Compound, Case, Method, Remark, Result
HI(a) → H(a) + I(a) on the Rh(111) surface predosed with chlorine to a coverage of 7.0 atoms/nm², surface cell area 1.01 nm², harmonic transition-state theory on rev-vdW-DF2, this method missed its lab check on clean surfaces' barriers; an adsorbed state may be short-lived, log10 of the forward rate coefficient in s⁻¹ at 200 °C 11.3; log10 of the forward rate coefficient in s⁻¹ at 300 °C 11.6; log10 of the forward rate coefficient in s⁻¹ at 400 °C 11.9
reaction Ir(hfac)(CO)₂* → Ir(CF₃C(O)CC(CF₃)O)(CO)₂* + H* on Ir(111) precovered with 6.2 CH₃ per nm², "1.61 nm² cell, hfac: hexafluoroacetylacetonate", harmonic transition-state theory on optB88-vdW//rev-vdW-DF2, "the same calculation in rev-vdW-DF2 missed its lab check on clean surfaces' barriers; the barrier may be too high, as the path starts above the reactants' lowest state; may be too fast, as any rise to the separated fragments isn't counted", "log10 of the forward rate coefficient in s⁻¹ at 200 °C -13.5; log10 of the forward rate coefficient in s⁻¹ at 300 °C -9.1; log10 of the forward rate coefficient in s⁻¹ at 400 °C -5.9; log10 γ (reaction probability per gas-phase collision with the surface, no blocking by the layer, 300 °C) -13.1"
reaction Ru(dmbd)(CO)3* + O* → Ru(CH3C(CH2)C(CH2)CH2)(CO)3* + OH* on Ru(10-15) precovered with 5.9 O per nm², "1.69 nm² cell, dmbd: 2,3-dimethylbutadiene", harmonic transition-state theory on optB88-vdW//rev-vdW-DF2, "the same calculation in rev-vdW-DF2 missed its lab check on clean surfaces' barriers; the search may have missed a lower arrangement of the layer; may be too fast, as any rise to the separated fragments isn't counted", "log₁₀(k1/s⁻¹), forward step, per site with θ = 1 for each adsorbed reactant, T = 200 °C -2.6; log₁₀(k1/s⁻¹), forward step, per site with θ = 1 for each adsorbed reactant, T = 300 °C 0.1; log₁₀(k1/s⁻¹), forward step, per site with θ = 1 for each adsorbed reactant, T = 400 °C 2.0"
reaction Mo(acac)* + H* → Mo* + Hacac* on Mo(111), "Hacac: acetylacetone (enol), acac: acetylacetonate", harmonic transition-state theory on r²SCAN+rVV10//rev-vdW-DF2, "the same calculation in rev-vdW-DF2 missed its lab check on barriers; the saddle is only one stage's, and another may be higher; DFT didn't follow the whole path", "log₁₀(k1/s⁻¹), forward step, per site with θ = 1 for each adsorbed reactant, T = 200 °C -11.4; log₁₀(k1/s⁻¹), forward step, per site with θ = 1 for each adsorbed reactant, T = 300 °C -7.0; log₁₀(k1/s⁻¹), forward step, per site with θ = 1 for each adsorbed reactant, T = 400 °C -3.9; common logarithm of the rate constant of the back reaction in s⁻¹ per site, at 300 °C and unit coverages 3.8"